Simulation summary

Q: What does r²SCAN give for MnRuLaSi2 (#119)?
A: The mean atomic volume is 18 Å³/atom.

Task: estimate the GGA-PBEsol result for SnZn2SiAs4 (#121).
Answer: ΔEf -0.1 eV per atom

Q: What does r²SCAN give for SnPtHf6 (#148)?
A: The mean atomic volume is 20 Å³/atom.

Q: What does HSE give for IrZn7 (Fm-3m)?
A: The electronic density of states near the Fermi level (within about 0.2 eV) is 0.262 states/eV per atom.